First-principles data

When vanadium (V, which isn't a vacancy) on Ga's site in luzonite Ga3AlAs4 (P-43m) (an ordered alloy) is calculated with HSE06, the distance from the V atom to its nearest neighbour, As (charge -1) is 2.50 Å and the displacement of the V atom from the lattice site (charge -1) is 0.15 Å.